Computed values

1. TaNbC2 (R-3m): SevenNet-l3i5 (machine-learned potential) volume 11 Å³/atom
2. Co₉MoTa₂ (R-3m): PBEsol volume 11 Å³/atom